K₂CdSbH (P2₁/m, monoclinic)
functional: AM05
remark: doubtful: it includes the strain energy of another functional's geometry
heat of formation: -0.36 eV/atom

Ag₂CuSnSe₄ (I4̄, tetragonal)
functional: r2SCAN+D3(BJ)
density of states within about 0.2 eV of the Fermi energy: 0.630 states/eV per atom

PdNiSn₄ (P4/mmm, tetragonal)
functional: PBEsol
density of states within about 0.4 eV of the Fermi energy: 0.421 states/eV per atom

Pd₃Se₄ (R3̄m, rhombohedral)
functional: r2SCAN+rVV10
lattice constant a: 3.750 angstrom
c lattice constant: 33.57 angstrom

CsSrTeF (P4/nmm, tetragonal)
functional: vdW-DF3-opt2
average volume per atom: 30.8 Å3/atom

GeBi₂Se₄ (Cm, monoclinic)
functional: r2SCAN+rVV10
average volume per atom: 27.3 Å3/atom

PrNiZn (P6̄2m, hexagonal)
functional: MVS
remark: doubtful: the cells may be in different spin or electronic states, so their differences needn't come from the stated change
density of states within about 0.4 eV of the Fermi energy: 1.253 states/eV per atom
spin polarisation of the electronic states near the Fermi level: 52.33 %
maximum site-projected spin moment: 2.101 μ_B

beta-cristobalite-type GeO2 (I-42d), (110) surface, 7.2 Å film
functional: SevenNet-0 (machine-learned potential)
surface formation energy: 1.33 J m⁻²

AuAg₂In (I4̄m2, tetragonal)
functional: WC
density of states within about 0.2 eV of the Fermi energy: 0.283 states/eV per atom
average band velocity magnitude at EF: 13.12 10⁵ m/s

Ti3Te5 (P-1), neutral Te vacancy (site 3 of 5), 32-atom cell, Te-rich
functional: r2SCAN+SOC
remark: doubtful: it includes the strain energy of another functional's geometry
formation enthalpy: 2.93 eV

AgZn₄(001) surface (Immm, orthorhombic), 13.6 Å thick film
functional: MGGAC
theoretical band-gap energy: 0.00 eV

Mg₂LaAu₄Zn(101̄0) surface (R3̄m, rhombohedral), 3.9 Å thick film
functional: HSE06
workfunction: 3.09 eV